Formula  Case  Method  Remark  Highest energy on the proposed pathway, relative to the vapour-phase reactant [eV]
the reaction N2O* → N2* + O* on Mo(110)  -  optB88-vdW//rev-vdW-DF2  the same calculation in rev-vdW-DF2 missed its lab check; it probably has a faster way to split; no saddle, as the path falls straight to the products; a reactant or product has no intact minimum  -3.01
reaction AlH3(N(CH3)3)* → AlH3* + N(CH3)3* on Ru(0001) precovered with 13.8 Al per nm²  slab cell with a surface area of 1.02 nm²  RPBE//rev-vdW-DF2  the surface itself rearranges; no saddle, as the path falls straight to the products  0.06